Computed values

Task: estimate the r2SCAN result for monoclinic Rb2CaZn2Se3S (Cm).
Answer: arithmetic mean of the Voigt and Reuss shear moduli 17.45 GPa, Young's modulus (Voigt–Reuss–Hill average) 43.39 GPa, E_mix (ref. Rb2CaZn2Se4 and Rb2CaZn2S4, both C2/m) 9.725 meV/atom, Poisson's ratio from the Hill-averaged bulk and shear moduli 0.243, longitudinal sound velocity v_l (polycrystalline) 3.540 km/s and isotropic aggregate V_S 2.062 km/s

Q: What does r2SCAN give for a (100)-oriented orthorhombic Cu2SiS3 surface (Imm2) (10.9 Å slab)?
A: The surface energy σ is 0.3 J/m².